Computed values

α-cristobalite SiO2(101) with 4.9 single silanols per nm², C atom (in C7H10HfN; bonded to 3 H and N) of the adsorbed product of the step O-Hf(C5H5)(NMe2)2* → O-Hf(C5H5)(NMeCH2)* + HNMe2 (earlier: HfCp(NMe2)3 binds at O-H and loses NMe2 as HNMe2), coverage 0.61 per nm²; r2SCAN ΔSCF on r2SCAN+rVV10 geometries (remark: its lab check passed, but had no case like this; the product may have lower forms); core-level C 1s binding energy (from the vacuum level of the adsorbate-free surface, calibrated to one measured line): 290.41 eV
amorphous HfO2 with 6.7 OH groups/nm², C atom (in C4H10Al; bonded to 3 H and C; one of 2 alike) of the adsorbed product of the step O-H* + AlEt3 → O-AlEt2* + C2H6, coverage 0.84 per nm²; PBEsol ΔSCF on r2SCAN+rVV10 geometries (remark: its lab check passed, but had no case like this; one small patch, and a learned potential made the glass; the product may have lower forms); core-level C 1s binding energy (from the vacuum level of the adsorbate-free surface, calibrated to one measured line): 288.86 eV
clean Ru(0001), C atom (bonded to 3 H and C) of intact adsorbed BuSH, coverage 0.99 per nm²; RPBE ΔSCF on r2SCAN+rVV10 geometries (remark: its lab check passed, but had no case like this; at best metastable, as a reacted form is lower; the hole is probably overscreened in this small cell); core-level C 1s binding energy (from the Fermi level, calibrated to one measured line): 284.82 eV